Computed values

Compound & Symmetry & Case & Method & Remark & Result \\
\hline
trigonal Ta$_2$Ni$_{12}$Si$_7$ & P$\bar{3}$, no. 147 & - & HSE06 & doubtful: it includes the strain energy of another functional's geometry & formation enthalpy -0.54 eV/atom \\
monoclinic GeH$_3$BCl$_5$AsSi & P2$_1$/m, no. 11 & under 1 GPa & rVV10 & - & hole conductivity effective mass (directional harmonic mean) 1.460 mₑ \\